Crystal  Case  Theory  Remark  Result
bond-switching model of amorphous SiO<sub>2</sub> at normal density  reaction Si-O + NH3 → Si-NH2 + H-O of one molecule with one Si-O bond, one typical bond, r = 1.62 Å, θ(Si–O–Si) = 157°, nearest neighbors of attacked Si: 4 O, of leaving O: 2 Si  r²SCAN+rVV10  barely checked against measurements; the glass is a bond-switching model; probably about 0.2 eV too low, to judge by coupled cluster on molecules  transition-state energy (relative to the free gas and the empty glass) 1.96 eV; activation barrier (from the molecule's lowest state beside the bond) 2.24 eV
bare Ru(0001) surface  reaction [C6H15O3Si]* + Hf(NMe2)4 → NMe2* + [C6H15O3Si]Hf(NMe2)3* (Hf(NMe2)4 = tetrakis(dimethylamido)hafnium) at a full inhibitor layer of trimethoxy(propyl)silane (bound by Si(nPr)(OMe)3 → SiC6H15O3* + ½ H2; 1.9 per nm²), simulation cell cross-section 1.57 nm²  rev-vdW-DF2//r²SCAN+rVV10  not checked against measurements; an unconfirmed saddle  transition-state energy (relative to the separated reactants) 1.43 eV; activation barrier (from the adsorbed state) 2.07 eV
bare W(110) surface  reaction [C2H3O2]* + MoOCl4 → Cl* + [C2H3O2]MoOCl3* at a full inhibitor layer of acetic acid (bound by AcOH → C2H3O2* + ½ H2; 7.4 per nm²), simulation cell cross-section 1.48 nm²  r²SCAN+rVV10  not checked against measurements; from a constrained structure, not a true saddle; its electronic state is in doubt  transition-state energy (relative to the separated reactants) 1.91 eV
amorphous Al<sub>2</sub>O<sub>3</sub> with no terminating surface groups  reaction [C4H12NSi]* + Hf(NMe2)4 → NMe2* + [C4H12NSi]Hf(NMe2)3* (Hf(NMe2)4 = tetrakis(dimethylamido)hafnium) at a full inhibitor layer of (dimethylamino)trimethylsilane (bound by SiMe3(NMe2) → SiC4H12N* + CH3*; 0.9 per nm²), simulation cell cross-section 1.11 nm²  optB88-vdW//r²SCAN+rVV10  not checked against measurements; a higher saddle may lie on the way; an unconfirmed saddle; one patch of a glass that a learned potential made  transition-state energy (relative to the separated reactants) -0.24 eV; activation barrier (from the adsorbed state) 1.16 eV
amorphous Si3N4 with 4.3 NH2 and 4.3 NH per nm²  reaction Ru(tmm)(CO)3 → Ru(tmm)(CO)2* + CO (Ru(tmm)(CO)3 = tricarbonyl(trimethylenemethane)ruthenium) at a full inhibitor layer of hexafluoroacetylacetone (enol) (bound by Hhfac + NH2* → C5HO2F6* + NH3; 1.7 per nm²), 1.16 nm² cell  rev-vdW-DF2//r²SCAN+rVV10  not checked against measurements; an unconfirmed saddle; its edge-sharing tetrahedra may be unusually reactive; one patch of a glass that a learned potential made; the slab has a lower form  transition-state energy (relative to the separated reactants) 2.15 eV; activation barrier (from the adsorbed state) 2.59 eV; shift of the transition-state energy by the inhibitor (inhibited less uninhibited surface, each at its best site) 1.17 eV